Calculated properties

At the r2SCAN level, the CuZrGe(001) surface (Pnma, #62) (Cu-terminated, with Ge beneath) shows a surface energy of 1.82 J/m2. At the r2SCAN level, the tetragonal spinel Mn2CuO4(110) surface (terminated by a half layer of Cu, with 2 O beneath) shows a surface energy of 0.56 J/m2. At the r²SCAN+rVV10 level, the (001) surface of C8HN4O2Rb (P21/c) (ending in N over C) shows a surface energy of 0.20 J/m2. At the r2SCAN level, the (0001) surface of D019 Fe3Ga (P63/mmc) (ending in Fe3Ga over Fe3Ga) shows a surface energy of 1.87 J/m2. According to r2SCAN, the (001) surface of Ca3NiAg (P21/m) (ending in Ca over Ag) has a surface energy of 0.65 J/m2. According to r2SCAN, the RuAuF6(11-20) surface (R-3, #148) (F-terminated, with F beneath) has a surface energy of 0.17 J/m2. According to r2SCAN, the CrB-type YGe(110) surface (Y-terminated, with Ge beneath) has a surface energy of 1.63 J/m2. According to r2SCAN, the (100) surface of LiSbF4 (P213) (ending in F over F, Sb and Li) has a surface energy of 0.23 J/m2. At the r2SCAN level, a (110) slab of jadeite (AlNaSi2O6) (C2/c, #15) (O-terminated, with AlO beneath) shows a surface energy of 0.93 J/m2. According to r2SCAN, the β-Ga2Se3(010) surface (terminated by a half layer of Ga2Se2, with GaSe beneath) has a surface energy of 0.46 J/m2. According to r²SCAN+U, the olivine MnPO4(110) surface (O-terminated, with O and P beneath) has a surface energy of 0.90 J/m2. According to r2SCAN, the (110) surface of TiTaN (Pnma) (ending in Ta over TiN) has a surface energy of 2.63 J/m2.